We ran r2SCAN+D3(BJ) on Bi3SbSTe5 (space group P1) (+2.25% shear, axes [010] and [100]) and found that its computed minimum direct energy gap is 0.459 eV.